Ti$_2$Rh$_5$Sn (Pbam); DFT (r2SCAN); colour CIELAB (L*): 82; colour CIELAB (a*): 0.00; colour CIELAB (b*): -3; colour CIELAB (C*): 3